Compound; System; Method; Remark; BE(Hf 4f7/2) relative to E_vac of the surface prior to adsorption (single-line experimental calibration) [eV]
bare (-111) surface of monoclinic HfO2; "surface Hf atom (bonded to 6 O, and to F of the adsorbate; 1.3 Å below the adsorbate-free surface's top heavy atom) beside reacted SiMe3F (split into C3H9Si (on O) and F (on Hf)), at a coverage of 0.76/nm²"; HSE06 ΔSCF on r²SCAN+rVV10 geometries; "its lab check passed, but had no case like this; its calibration, in a metal, may not carry over; other products may be lower; less sure for a transition metal in a compound"; 21.64